At the r2SCAN level, the calcium molybdenum oxide Ca3Mo2O7 (#36) shows a density of 4.67 g/cm³, an E_compound − E_competing phases of 44 meV/atom and an E_coh per atom of 5.82 eV/atom.

According to r2SCAN+U, the vanadium molybdenum oxide V4Mo2O13 (#12) has a ΔE_f of -2.23 eV/atom.

According to r2SCAN+rVV10, Bi14Te13Se8 (0001) (#148) has a specific surface energy of 0.15 J m⁻².

At the HSE06 level, the praseodymium copper sulfide PrCuS2 (#14) (remark: 4f levels left out) shows a calculated bandgap energy of 2.04 eV.

According to r2SCANh, MgHgSi2As4 (I-4) has an atomic volume of 23.5 Å3/atom.

At the r2SCAN level, a (114)-oriented surface of barium platinum arsenide Ba3Pt4As4 (#71) shows a work function Φ of 3.47 eV.

According to PBEsol, divanadium carbide (V2C) (#164) has a ΔE_f of -0.53 eV/atom. When V2C (phase not stated) is measured, the formation enthalpy is -146 kJ/mol (298 K).

At the r2SCAN level, Cu2ZnGeTe2S2 (101) (#1) shows a specific surface energy of 0.46 J m⁻².

According to RPBE, a (110)-oriented surface of Gd3Ni6Ga2 intermetallic (#229) has an E_ad of O using RPBE of -2.589 eV.

At the r2SCAN level, ZnTa2N4 (Fd-3m) shows a shear modulus G of 128 GPa and an elastic modulus (E) of 322 GPa.

According to r2SCAN+rVV10, the (110) surface of Ag2HgSiSe3S (Pmn21) has a specific surface energy of 0.33 J m⁻².

According to r2SCAN+rVV10, ordered Ge0.75Si0.25 (#115) has an elongation of the equilibrium crystal habit of 1, a flatness of the crystal's equilibrium form of 1.02, an area-averaged γ of the equilibrium crystal shape (ECS) of 1.35 J m⁻², an energy of formation for a particle 5 nanometres in size of 0.236 eV/atom, a sphericity of the equilibrium crystal shape of 0.97 and a {001} Wulff area fraction of 0.0 %.